DFT results

| formula | space group | functional | calculated band gap [eV] |
|---|---|---|---|
| Hf5SiN8 | R-3m | r²SCAN+rVV10 | 1.48 |